DFT results

BaCa₂MgSnSiO₈ [P3] was studied in PBEsol (remark: doubtful: the cell and its end members may not have kept one structure), where its ΔE_mix vs. P3̄ BaCa₂MgSi₂O₈ and P3̄ BaCa₂MgSn₂O₈ equals 27.38 meV atom⁻¹.